Simulation summary

Calculations on GaAs (gallium arsenide) with r²SCAN yield a formation energy of -0.46 eV/atom. Experiment gives it a formation enthalpy of -17 kcal/mol, or -0.369 eV/atom (298 K). With MACE-MPA-0+D3(BJ) (machine-learned potential), we obtain for TiSiO4 (space group Cmmm) (-2% biaxial strain in the (001) plane) (remark: without LO-TO splitting) a highest Γ-point phonon frequency of 893 cm-1. Calculations on Mo4Re intermetallic (space group C2/m) (-1% biaxial strain in the (001) plane) with PBEsol yield a first-shell Mo bond distance (max.) of 2.734 Å and a strain perpendicular to the (001) plane of 0.992 %. With PBEsol, we obtain for Fe2O3 (iron oxide) (space group R-3c) (+1% biaxial strain in the (10-10) plane) a c-axis length of 13.34 Å, a theoretical density of 6.237 g/cm3, a mean nearest-neighbour distance of 1.870 Å, a shortest O nearest-neighbour distance of 1.867 Å, a first-shell O bond distance (max.) of 1.954 Å and a strain perpendicular to the (10-10) plane of -1.527 %. In experiments on unstrained Fe2O3 (hematite, R-3c), the density is 5.27 g/cm³ (X-ray).